First-principles data

We ran hybrid DFT (HSE06) on Ga₆O₁₄Sr₄ in R3m, rhombohedral and found that its theoretical lowest direct bandgap is 4.11 eV, its theoretical band-gap energy (incl. SOC) is 4.09 eV, its density ρ is 4.04 g cm⁻³ and its energy above the convex hull of competing phases is 31 meV atom⁻¹.
When As₃CsO₁₂Zr₂ in R3̄c, rhombohedral is calculated with hybrid DFT (HSE06), the theoretical lowest direct bandgap is 6.66 eV and the theoretical band-gap energy (incl. SOC) is 6.66 eV.
When magnesium orthogermanate (Mg₂GeO₄) in Imma, orthorhombic is calculated with DFT (r2SCAN), the theoretical lowest direct bandgap is 3.97 eV. Experiment gives Mg2GeO4 (spinel, Fd-3m) an optical gap of 5.1 eV (film, spectroscopic ellipsometry).
We ran DFT (r2SCAN) on ordered CaSe₀.₅S₀.₅ in Pmmn, orthorhombic and found that its theoretical lowest direct bandgap is 2.76 eV.
We ran hybrid DFT (HSE06) on the sodium magnesium gallium telluride NaMg₂GaTe₄ in C2/m, monoclinic and found that its theoretical lowest direct bandgap is 2.08 eV and its theoretical band-gap energy (incl. SOC) is 1.82 eV.
When the thallium erbium zinc sulfide TlErZnS₃ in Cmcm, orthorhombic is calculated with DFT (r2SCAN) (remark: 4f levels left out), the theoretical lowest direct bandgap is 2.87 eV and the theoretical band-gap energy (incl. SOC) is 2.49 eV.
We ran hybrid DFT (HSE06) on the lutetium niobium oxide LuNb₁₁O₂₉ in P1, triclinic and found that its theoretical lowest direct bandgap is 3.71 eV, its theoretical band-gap energy (incl. SOC) is 3.49 eV, its density ρ is 4.79 g cm⁻³ and its energy above the convex hull of competing phases is 16 meV atom⁻¹.
We ran DFT (r2SCAN) on the lithium magnesium oxide Li₂MgO₂ in P3̄m1, trigonal and found that its theoretical lowest direct bandgap is 5.91 eV.
When B₄CsO₆ in P2₁/c, monoclinic is calculated with DFT (r2SCAN), the theoretical lowest direct bandgap is 4.21 eV.
We ran hybrid DFT (HSE06) on F₂Pb₂Te in I4/mmm, tetragonal and found that its theoretical lowest direct bandgap is 1.50 eV.
When ordered Mg₀.₇₅Cd₀.₂₅O in Pmmm, orthorhombic is calculated with hybrid DFT (HSE06), the theoretical lowest direct bandgap is 4.39 eV and the theoretical band-gap energy (incl. SOC) is 3.43 eV.
When Cs₁₁O₁₃Sb₃ in P1̄, triclinic is calculated with hybrid DFT (HSE06), the theoretical lowest direct bandgap is 2.29 eV.